First-principles data

With PET-OMat-S (machine-learned potential), we obtain for Zn2SbTi3O8 [R-3m] (on the lattice of Zn2SbNi3O8) a bulk elastic modulus of 193 GPa.

With TASK, we obtain for LaSH [P-6m2] (at 6 GPa) a directional harmonic mean hole mass ⟨1/mh*⟩⁻¹ of 0.470 m_0.

Calculations on cubic intermetallic WCd₆ [Fm3̄m, No. 225] with DFT-LDA yield a volume per atom of 20.0 A^3/atom.

With vdW-DF, we obtain for TaMoWReSe8 [Pmm2] a formation enthalpy of -0.46 eV atom⁻¹.

With Tersoff (force field), we obtain for monoclinic Si₂C₃ [C2/m, No. 12] (remark: doubtful: it relaxed to a cell whose proportions differ from the given one's by over 8%) a volume per atom of 9.5 A^3/atom.

With r2SCAN meta-GGA, we obtain for hexagonal intermetallic CePt₂Zn₃ [P6/mmm, No. 191] (-3% isotropic strain within the (0001) plane) (remark: doubtful) a volume per atom of 17.0 A^3/atom.

With HSE06+D3, we obtain for orthorhombic C₁₀H₄F₂O₂Te [Pnma, No. 62] a bulk elastic modulus of 9 GPa.

With HSE06 hybrid DFT, we obtain for orthorhombic molybdenum diphosphide [Cmc2₁, No. 36] (+1.6% biaxial (001) strain at constant perpendicular cell length) a density of states within about 0.2 eV of the Fermi energy of 0.126 states/eV per atom, an elastic strain energy of 10.98 meV atom⁻¹ and an average in-plane stress (tensile positive) of 7.321 GPa.

Calculations on orthorhombic intermetallic La₃Cu [Cmcm, No. 63] with GGA-PBEsol yield a volume per atom of 28.5 A^3/atom.

With vdW-DF2, we obtain for Cu3AsS3Se [Aem2] (remark: doubtful: it includes the strain energy of another functional's geometry) an energy difference ΔE with respect to the Cm ordered configuration of 0.122 meV atom⁻¹.

With r2SCAN meta-GGA, we obtain for trigonal intermetallic SrMgAg₂In₂ [P3̄m1, No. 164] (+1% isotropic strain within the (0001) plane) (remark: doubtful) an elastic strain energy of 2.001 meV atom⁻¹.

With HSE06 hybrid DFT, we obtain for monoclinic ordered PbHgS₀.₅Te₁.₅ [C2/m, No. 12] a computed VBM–CBM gap of 0.00 eV.

With DFT-LDA, we obtain for monoclinic C₄H₉NO₄Se [Pc, No. 7] a me* of 2.96 m_0.

With GGA-PBEsol, we obtain for orthorhombic Ca₂PN₃ [Cmce, No. 64] a median energy of optical excitations of 7.344 eV.

Calculations on trigonal thallous nitrite [P3₁21, No. 152] (+1.2% isotropic strain within the (0001) plane) with SG4 yield a volume per atom of 16.5 A^3/atom.

With HSE06 hybrid DFT, we obtain for monoclinic ordered Ba₀.₅Sr₀.₅Tl₂Te₂ [P2/m, No. 10] (remark: doubtful: it includes the strain energy of another functional's geometry) a formation enthalpy of -0.99 eV atom⁻¹.